DFT results

1. Ti diffusion along the (11-21)[1-100] symmetric tilt grain boundary in hcp Ru: DFT-r2SCAN (remark: this method missed its lab check) activation energy including any defect formation (along [1-100]) 3.26 eV, activation energy including any defect formation (along [11-2-6]) 3.28 eV, activation energy in the easiest direction minus the bulk's -1.80 eV, activation energy in the easiest direction minus the bulk's, plus the segregation energy -2.23 eV